{"formula": "orthorhombic ordered CsI0.75Br0.25", "sg": "Cmmm, no. 65", "xc": "r2SCAN+SOC", "valence-band spin splitting [meV]": 0.00, "valence-band spin-splitting constant [eV Å]": 0.00, "conduction-band spin splitting Δ_c [meV]": 0.00, "linear spin-splitting coefficient of the conduction band [eV Å]": 0.00}
{"formula": "monoclinic Cr2GaRbO8", "sg": "C2/m, no. 12", "xc": "r2SCAN+SOC", "valence-band spin splitting [meV]": 0.00, "valence-band spin-splitting constant [eV Å]": 0.00, "conduction-band spin splitting Δ_c [meV]": 0.00, "linear spin-splitting coefficient of the conduction band [eV Å]": 0.00}
{"formula": "rhombohedral Rb2CeB2O6", "sg": "R-3m, no. 166", "xc": "r2SCAN+SOC", "valence-band spin splitting [meV]": 0.00, "valence-band spin-splitting constant [eV Å]": 0.00, "conduction-band spin splitting Δ_c [meV]": 0.00, "linear spin-splitting coefficient of the conduction band [eV Å]": 0.00}
{"formula": "triclinic C26H16N4O4", "sg": "P-1, no. 2", "xc": "r2SCAN+SOC", "valence-band spin splitting [meV]": 0.00, "valence-band spin-splitting constant [eV Å]": 0.00, "conduction-band spin splitting Δ_c [meV]": 0.00, "linear spin-splitting coefficient of the conduction band [eV Å]": 0.00}
{"formula": "tetragonal LaLiF4", "sg": "I41/a, no. 88", "xc": "r2SCAN+SOC", "valence-band spin splitting [meV]": 0.00, "valence-band spin-splitting constant [eV Å]": 0.00, "conduction-band spin splitting Δ_c [meV]": 0.00, "linear spin-splitting coefficient of the conduction band [eV Å]": 0.00}
{"formula": "monoclinic CsNa2Be6B5O15", "sg": "C2, no. 5", "xc": "r2SCAN+SOC", "valence-band spin splitting [meV]": 0.00, "conduction-band spin splitting Δ_c [meV]": 0.00}
{"formula": "monoclinic Ag2CaSrF6", "sg": "P21/c, no. 14", "xc": "r2SCAN+SOC", "valence-band spin splitting [meV]": 0.00, "valence-band spin-splitting constant [eV Å]": 0.00, "conduction-band spin splitting Δ_c [meV]": 0.00, "linear spin-splitting coefficient of the conduction band [eV Å]": 0.00}
{"formula": "rhombohedral CdS", "sg": "R3m, no. 160", "xc": "r2SCAN+SOC", "valence-band spin splitting [meV]": 0.00, "conduction-band spin splitting Δ_c [meV]": 0.00}
{"formula": "monoclinic UMgPb2O6", "sg": "P21/c, no. 14", "xc": "r2SCAN+SOC", "valence-band spin splitting [meV]": 0.00, "valence-band spin-splitting constant [eV Å]": 0.00, "conduction-band spin splitting Δ_c [meV]": 0.00, "linear spin-splitting coefficient of the conduction band [eV Å]": 0.00}
{"formula": "monoclinic Zr2NaK3Te6", "sg": "C2/m, no. 12", "xc": "r2SCAN+SOC", "valence-band spin splitting [meV]": 0.00, "valence-band spin-splitting constant [eV Å]": 0.00, "conduction-band spin splitting Δ_c [meV]": 0.00, "linear spin-splitting coefficient of the conduction band [eV Å]": 0.00}
{"formula": "rhombohedral MgCePN", "sg": "R-3m, no. 166", "xc": "r2SCAN+SOC", "valence-band spin splitting [meV]": 0.00, "valence-band spin-splitting constant [eV Å]": 0.00, "conduction-band spin splitting Δ_c [meV]": 0.00, "linear spin-splitting coefficient of the conduction band [eV Å]": 0.00}
{"formula": "trigonal YTlGeBr6", "sg": "P312, no. 149", "xc": "r2SCAN+SOC", "valence-band spin splitting [meV]": 48, "valence-band spin-splitting constant [eV Å]": 0.32, "conduction-band spin splitting Δ_c [meV]": 100, "linear spin-splitting coefficient of the conduction band [eV Å]": 0.92}
{"formula": "orthorhombic TaAuCs2S4", "sg": "Fddd, no. 70", "xc": "r2SCAN+SOC", "valence-band spin splitting [meV]": 0.00, "valence-band spin-splitting constant [eV Å]": 0.00, "conduction-band spin splitting Δ_c [meV]": 0.00, "linear spin-splitting coefficient of the conduction band [eV Å]": 0.00}
{"formula": "C6H16Br2GeP2", "sg": "C2/c", "xc": "r2SCAN+SOC", "valence-band spin splitting [meV]": 0.00, "valence-band spin-splitting constant [eV Å]": 0.00, "conduction-band spin splitting Δ_c [meV]": 0.00, "linear spin-splitting coefficient of the conduction band [eV Å]": 0.00}
{"formula": "trigonal BeBiCsCl6", "sg": "P3, no. 143", "xc": "r2SCAN+SOC", "valence-band spin splitting [meV]": 31, "conduction-band spin splitting Δ_c [meV]": 310}
{"formula": "cubic NbScRa2O6", "sg": "Fm-3m, no. 225", "xc": "r2SCAN+SOC", "valence-band spin splitting [meV]": 0.00, "valence-band spin-splitting constant [eV Å]": 0.00, "conduction-band spin splitting Δ_c [meV]": 0.00, "linear spin-splitting coefficient of the conduction band [eV Å]": 0.00}